First-principles data

DFT-LDA gives a hexagonal ClCs6IO2(11-20) slab (#187) (12.2 Å film) a computed lowest direct band-gap energy E_dir of 0.847 eV.